- AlMe2Cl adsorbed on bare amorphous InGaZnO4, intact molecule, surface coverage 0.86 nm^-2: RPBE-D3//r²SCAN+rVV10 (remark: not checked against measurements; one small patch, and a learned potential made the glass; at best metastable, as a reacted form is lower in r2SCAN+rVV10) E_ads (vs. ½ [AlMe2Cl]2) -1.96 eV
- AlMe2Cl adsorbed on bare tetragonal SrTiO3(001), TiO2-ended, intact molecule, surface coverage 0.83 nm^-2: r²SCAN+rVV10 (remark: not checked against measurements; partly dissociated, with a bond stretched by over 18%; the real surface's reconstruction is left out; at best metastable, as a reacted form is lower in r2SCAN+rVV10) E_ads (vs. ½ [AlMe2Cl]2) -2.13 eV
- atomic P on the W(110) surface, 1.8 P atoms/nm², most stable site: r²SCAN+rVV10 on rescaled rev-vdW-DF2 geometries (remark: the same calculation in rev-vdW-DF2 missed its lab check on pure metals) energy change on dissociating gaseous PH3 into one P adatom and 3/2 H2(g) (negative if energy is released) -2.73 eV
- AlMe2Cl adsorbed on AlN(10-10), with one OH on each top Al and one H on each top N, coverage 1.08 per nm², intact: ωB97M-V//r²SCAN+rVV10 (remark: not checked against measurements; the surface is metastable, as it has a lower form) E_ads (vs. ½ [AlMe2Cl]2) -1.08 eV
- clean GaAs(001)-β2(2×4), reaction InCH3(g) → InCH3* (adsorption of a growth species), surface cell area 2.55 nm²: HSE06-D3(BJ)//r²SCAN+rVV10 (remark: not checked against measurements) Ead (< 0 for a bound adsorbate) -2.15 eV
- AlMe2Cl adsorbed on amorphous Al2O3 with 7.2 F per nm², intact molecule, surface coverage 0.90 nm^-2: rev-vdW-DF2//r²SCAN+rVV10 (remark: not checked against measurements; one small patch, and a learned potential made the glass; the surface is metastable, as it has a lower form; a bond of the surface opens) E_ads (vs. ½ [AlMe2Cl]2) -1.14 eV
- one Cl2 molecule on free-standing monolayer h-BN with a six-atom hole (one ring) whose 6 rim atoms each carry one H: rev-vdW-DF2 on r²SCAN+rVV10 geometries (remark: r2SCAN+rVV10 missed its lab check on the few such cases measured; the molecule can also react with the sheet) E_ads (physisorption, negative = bound) -0.310 eV
- AlCl3 on 1 ML CH3-capped Si(111) (one CH3 atop each top Si), intact molecule, surface coverage 0.87 nm^-2: ωB97M-V//r²SCAN+rVV10 (remark: not checked against measurements) adsorption energy referenced to half a gas-phase Al2Cl6 molecule 0.06 eV